First-principles data

* SnI2 (space group P63mc): r2SCAN+rVV10 formation energy per atom -0.52 eV atom⁻¹ [measured: SnI2 (C2/m): formation enthalpy = -34 kcal/mol, or -0.491 eV/atom]
* Zn0.75Pt0.25O (space group P63mc), random alloy: DFT-r2SCAN (remark: The cell didn't keep the structure that is given, since its atoms moved up to 1.2 Å from their sites, so its values are those of a distorted form) formation energy per atom -1.12 eV atom⁻¹
* Lu0.875Y0.125VO3 (space group Pnma), disordered solid solution: r2SCAN+U formation energy per atom -3.26 eV atom⁻¹
* Ba2Gd2O5 (space group P4mm): DFT-r2SCAN formation energy per atom -3.21 eV atom⁻¹